First-principles data

chalcopyrite InLiSe₂ (#122) | RPBE | heat of formation: -0.86 eV atom⁻¹
In2Al4Ga2As5N3 (Pm) | r2SCAN+D4 (remark: doubtful: it includes the strain energy of another functional's geometry) | heat of formation: -0.43 eV atom⁻¹
rhombohedral Al₉Sr₅ (#166) | PET-MAD-S 1.6 (machine-learned potential) | heat of formation: -0.30 eV atom⁻¹
monoclinic IrCoPt₆Si₈ (#8) | MS2 (remark: doubtful: it includes the strain energy of another functional's geometry) | heat of formation: -0.56 eV atom⁻¹
rhombohedral HfGe₂N₄ (#160) | PBEsol (remark: doubtful) | heat of formation: -0.54 eV atom⁻¹
NbMoSe4 (Cm) | r2SCAN+rVV10 (remark: doubtful: it includes the strain energy of another functional's geometry) | heat of formation: -0.85 eV atom⁻¹
orthorhombic MoWO₆ (#26), sheet, 1 layer | PBEsol (remark: doubtful: it includes the strain energy of another functional's geometry) | heat of formation: -2.03 eV atom⁻¹
orthorhombic MoReP₂I₂ (#26) | r²SCAN (remark: doubtful: it includes the strain energy of another functional's geometry) | heat of formation: 0.03 eV atom⁻¹